Calculated properties

| crystal | space group | system | functional | remark | result |
|---|---|---|---|---|---|
| α-cristobalite SiO2(101) with a surface NH2 density of 4.9 nm⁻² | - | etch step (*O)3SiF + HF(g) + H2O(g) → (*O)2SiF2 + *OH + H2O(g) (HF breaking the Si-O back bond, with H2O as the proton's relay), 1.63 nm² cell | HSE06-D3(BJ)//r2SCAN+rVV10 with a ωB97M-V cluster correction | not checked against measurements; a better way to the gas may need less; the surface is metastable, as it has a lower form | desorption energy of the gaseous product 0.46 eV |
| the product complex of the gas-phase protolysis Mo(CH2CHCH2)Cp(CO)2 + CH3CH(CH3)OH → Mo(CH3CH(CH3)O)Cp(CO)2 + CH3CHCH2 | - | singlet | PBE0-D3(BJ)//ωB97X-D3(BJ) | not checked against measurements | enthalpy at 298 K relative to the separated reactants 16.6 kJ/mol |
| amorphous InGaZnO4 with 6.9 × 10¹⁴ OH groups/cm² | - | reaction O-H* + SnCl4 → O-SnCl3* + HCl (first ligand exchange), 1.16 nm² cell | r2SCAN+rVV10 | one patch of a glass that a learned potential made; other bonds change too | length of the new Sn-O bond in the product 2.08 Å |
| H-covered Ge(110) | - | reaction Cl(g) + H* → HCl(g) (abstraction by a radical) at a surface Ge atom, 1.36 nm² cell | HSE06-D3(BJ)//r2SCAN+rVV10 with a CCSD(T) cluster correction | not checked against measurements | reaction energy (from the separated reactants to the separated products) -1.28 eV; reaction energy (from the separated reactants to the adsorbed products, before desorption) -1.45 eV; desorption energy of the gaseous product 0.17 eV |
| ferroelectric Pca2_1 Hf0.5Zr0.5O2(001) film sandwiched between Mo(110) electrodes under short-circuit conditions | - | 8 cation planes thick, ordered alloy, bcc Mo strained to fit the film, single domain, polarization counted from cubic fluorite, with Sn in place of all the outermost cations at its top interface, polarized away from the top interface | LDA on r2SCAN+rVV10 geometries | the same calculation in HSE06 missed its lab check; an interface reacted | electron barrier (interface that the polarization points away from) 2.09 eV; electron barrier (interface that the polarization points toward) 1.21 eV; hole barrier (interface that the polarization points away from) 1.88 eV; hole barrier (interface that the polarization points toward) 2.76 eV |
| model 2 of the a-SiO2/a-InGaZnO4 interface with a nearby O vacancy and added N | - | 0.5 Å into the amorphous SiO2 from interface 2 | HSE06 hybrid DFT | one site in one model; a metastable level; includes a wider rearrangement of the stack; this method missed its lab check | transition level above valence band of amorphous InGaZnO4 (+2/+1) 2.27 eV |
| SiO2 on GaN(1-100) | - | Si atom (bonded to 3 O at 1.58 to 1.71 Å and 1 N at 1.82 Å; 2.7 Å from the defect's centre; 0.9 Å into the amorphous SiO2 from the interface) at an O vacancy (charge +2; 1.4 Å into the amorphous SiO2 from the interface) in a stack | PBEsol ΔSCF on HSE06 geometries | atoms' shifts narrowly missed their lab check; one small model of the interface; the frozen core made Si's shifts 12% too large in test molecules | core-level Si 2p binding-energy shift (relative to the same atom without the defect) 1.17 eV; initial-state part of the Si 2p shift (relative to the same atom without the defect) 1.25 eV; final-state (screening) part of the Si 2p shift (relative to the same atom without the defect) -0.08 eV |
| Ge(111) with a single hydrogen atom chemisorbed on each first-layer germanium atom | - | etch step (*Ge)GeH(OH)2 → *GeH + Ge(OH)2(g) (Ge(OH)2 leaving), 1.25 nm² cell | rev-vdW-DF2//r2SCAN+rVV10 | r2SCAN+rVV10 missed its lab check on desorption | reaction energy (to the separated products) 0.66 eV; desorption energy of the gaseous product 0.24 eV |
| bare, unpassivated (110) GaAs | - | surface As atom (bonded to 3 Ga, and to B of the adsorbate; 0.3 Å below the adsorbate-free surface's top heavy atom) beside intact adsorbed BCl3, coverage 0.74 per nm² | PBEsol ΔSCF on r2SCAN+rVV10 geometries | its lab check passed, but had no case like this; its calibration, in a metal, may not carry over | core-level As 3d5/2 binding energy (from the vacuum level of the adsorbate-free surface, calibrated to one measured line) 46.19 eV |
| MoSi2 | I4/mmm | V dissolved, rich limits set by the pure elements or spontaneous vacancies, ignoring other compounds | r2SCAN meta-GGA | this method missed its lab check; may not be converged with the cell's size; this route is in doubt | equilibrium activation energy of diffusion by Mo vacancies, from its most stable site (Mo-rich) 10.31 eV; equilibrium activation energy of diffusion by Mo vacancies, from its most stable site (Si-rich) 8.90 eV |
| hydrogen-terminated silicon (100)-(2×1) with one hydrogen atom at each end of every dimer | - | band of the antisymmetric N-C stretch of CH2 bonded to C and N (mixed with the rock of CH3 bonded to C; rock of CH2 bonded to C and N; 6 modes per cell) at the reacting site after the step Si-H* + Hf(NEt2)4 → Si-Hf(NEt2)3* + HNEt2, 1.2 nm² cell | r2SCAN+rVV10 | the product may have lower forms | harmonic wavenumber (intensity-weighted mean) 1184 cm-1; harmonic wavenumber with D in place of H 1117 cm-1 |
| InSb (F-43m) with Al on 3.12% of the In sites (4.5×10²⁰ cm⁻³) | - | periodic array of neutral dopants, at the undoped r2SCAN+rVV10 lattice, no spin-orbit coupling | HSE06 on r2SCAN geometries | not checked against measurements | shift of the valence band edge on doping (aligned at the host's cores) -0.015 eV; spectral weight kept by the valence band edge 99 %; share of the valence band edge on Al 0.2 %; shift of the conduction band edge on doping (aligned at the host's cores) 0.004 eV; spectral weight kept by the conduction band edge 100 %; share of the conduction band edge on Al 1.1 % |
| SiH2Cl adsorbed on Si-terminated IrSi(011) (axes b < a < c) precovered with 2.5 CH2CHCH2 per nm² | - | 1.57 nm² cell | rev-vdW-DF2 | this method missed its lab check on clean surfaces | formation energy (against SiH4(g), HCl(g) and H2(g)) -2.56 eV; change in adsorption energy from the clean surface (positive if weaker) -0.13 eV |
| reaction Ru(Me-amd)2(CO)2(g) → Ru(s) + 2 C2H4(g) + 4 HCN(g) + 2 CO(g) + 3 H2(g) | - | Me-amd: N,N'-dimethylacetamidinate | optB88-vdW//rev-vdW-DF2 | this method missed its lab check, putting depositions too far uphill | reaction free energy with each gas at 1 bar (300 °C) 0.04 eV |
| amorphous In-Ga-Zn oxide (In:Ga:Zn = 10:1:1) | - | O atom (bonded to 3 In and 1 Ga; 2.72 Å from the defect) at an O vacancy holding one H (charge +1; as H on metal; the missing O was bonded to 3 In and 1 Ga; nearest metals Ga at 1.8 Å, In at 2.2 Å, In at 2.5 Å, In at 2.8 Å and In at 3.6 Å) | r2SCAN meta-GGA | not checked against measurements; a learned potential made the glass; the structure isn't a minimum in HSE06; without the cell's charged background, about 0.2 eV higher per unit of positive charge; with the core hole its sign may differ | initial-state O 1s binding-energy shift (relative to its element's mean in the defect-free film) 0.10 eV; initial-state O 1s binding-energy shift (relative to the same atom without the defect) 0.04 eV |
| gaseous VOBr2 | - | name: dibromooxovanadium | G0W0@ωB97X-D3(BJ)//ωB97X-D3(BJ) | not checked against measurements | binding energy of occupied level 1 (counted from the highest, with levels of like energy grouped) 10.7 eV; binding energy of occupied level 2 (counted from the highest, with levels of like energy grouped) 11.0 eV; binding energy of occupied level 3 (counted from the highest, with levels of like energy grouped) 11.5 eV; binding energy of occupied level 4 (counted from the highest, with levels of like energy grouped) 11.6 eV; binding energy of occupied level 5 (counted from the highest, with levels of like energy grouped) 11.6 eV; binding energy of occupied level 6 (counted from the highest, with levels of like energy grouped) 12.2 eV |